First-principles data

At the DFT-PBEsol level, W at the grain boundary of a Σ5 (001) twist bicrystal of fcc Rh (solute coverage 1.38 atoms/nm²) (remark: the same calculation in r2SCAN missed its lab check) shows a segregation energy at the most favorable segregation site, referenced to the lowest-energy bulk Rh site (negative means segregation is favorable) of -0.18 eV.